Within RPBE ΔSCF on r²SCAN+rVV10 geometries, a surface Ru atom (bonded to 6 Al and 4 Ru, and to N of the adsorbate; 0.2 Å above the adsorbate-free surface's top heavy atom) beside intact adsorbed SiMe3(NMe2) on clean RuAl(110) slab (adsorbed at an areal density of 1.00/nm²) (remark: its lab check passed, but had no case like this) is found to have a Ru 3d5/2 binding energy shift relative to the substrate peak of 0.13 eV.